Computed values

crystal  symmetry  functional  result
Zr3S2Se2Te2  P3m1, No. 156  BEEF-vdW  ΔHf -1.27 eV/atom
Ir2CuAl  Fm-3m, No. 225  HSE06  mean density of states in a window of roughly ±0.2 eV centred on EF 0.509 states/eV per atom; mean carrier speed at the Fermi energy 7.103 10⁵ m/s; VRH shear modulus G 119.4 GPa; polycrystalline Young's modulus (Hill) 309.1 GPa; elastic constant C11 363.4 GPa; elastic constant C12 194.4 GPa